1. Hf6C [P-31m], (10-10) surface: DFT-LDA surface formation energy 1.91 J/m^2
2. MgCd2Se3 [Cmc2_1], (010) surface: r²SCAN surface formation energy 0.38 J/m^2
3. Ag2HgGeSe3S [Pmn2_1], (110) surface: r²SCAN+rVV10 (remark: perhaps lowered by a distortion) surface formation energy 0.26 J/m^2
4. HfTi2Ge [Cmcm], (001) surface: r²SCAN+rVV10 surface formation energy 2.33 J/m^2
5. Ti4TaMo [C2/m], (001) surface: r²SCAN surface formation energy 2.28 J/m^2
6. Zn8GeSi7Sb16 [I-4], (103) surface: r²SCAN (remark: may be polar) surface formation energy 0.67 J/m^2
7. TiCr3Al2C2 [P3m1], (01-11) surface: r²SCAN surface formation energy 2.09 J/m^2
8. Ti3TaN2 [Cmcm], (130) surface: r²SCAN surface formation energy 2.54 J/m^2
9. CaFe3O5 [Cmcm], (130) surface: r²SCAN surface formation energy 0.82 J/m^2
10. ZrTi [Pmma], (100) surface: r²SCAN surface formation energy 1.91 J/m^2
11. Ti6GaGe [P-6m2], (0001) surface: r²SCAN surface formation energy 2.03 J/m^2
12. alpha-tin, (211) surface: r²SCAN+rVV10 surface formation energy 0.87 J/m^2 [lab value: Sn (phase not stated): mean surface energy = 0.68 J/m² (at melting point)]
13. RhSb [Pnma], (101) surface: r²SCAN surface formation energy 0.97 J/m^2
14. ZrRhSi2 [Pnma], (101) surface: r²SCAN surface formation energy 1.36 J/m^2
15. Ti4TaAl3 [I4/mcm], (211) surface: r²SCAN surface formation energy 2.05 J/m^2
16. TlGa15Ge8S8 [C2], (11-1) surface: r²SCAN (remark: may be polar) surface formation energy 0.69 J/m^2
17. CsYCdSe3 [Cmcm], (110) surface: r²SCAN+rVV10 surface formation energy 0.54 J/m^2
18. Cr3Si-type Nb3Si, (210) surface: GGA-PBEsol surface formation energy 2.39 J/m^2
19. Zr3Ni3Sb4 [I-43d], (211) surface, spin-unpolarized: r²SCAN+rVV10 (remark: may be polar) surface formation energy 1.59 J/m^2
20. Tl3V5O14 [P31m], (0001) surface: r²SCAN (remark: may be polar) surface formation energy 0.56 J/m^2
21. WCo [P6_3/mmc], (20-21) surface, spin-unpolarized: GGA-PBEsol surface formation energy 3.57 J/m^2
22. TbNi3Cu2 [P6/mmm], (21-31) surface, no spin: r²SCAN surface formation energy 1.95 J/m^2
23. Sc5Zr4N10 [C2/m], (102) surface: r²SCAN surface formation energy 1.35 J/m^2
24. ScFe2BC [Cmcm], (010) surface: r²SCAN surface formation energy 2.28 J/m^2
25. ZnInAlSe4 [I-4], (100) surface: r²SCAN+rVV10 surface formation energy 0.64 J/m^2
26. Ga4SbAs3 [P-43m], (110) surface: r²SCAN+rVV10 surface formation energy 0.77 J/m^2
27. Nb2Be3Al [P6_3/mmc], (11-21) surface: r²SCAN surface formation energy 2.70 J/m^2
28. Heusler Co2NbAl [Fm-3m], (331) surface: r²SCAN surface formation energy 2.87 J/m^2
29. Ti6N5 [C2/m], (010) surface: r²SCAN surface formation energy 1.61 J/m^2
30. Nb3Mo3Al2 [R32], (11-20) surface: r²SCAN surface formation energy 2.61 J/m^2
31. Sn3Te [P4/mmm], (001) surface: r²SCAN+rVV10 surface formation energy 0.46 J/m^2
32. ZnInAlTe4 [I-4], (101) surface: r²SCAN+rVV10 (remark: may be polar) surface formation energy 0.47 J/m^2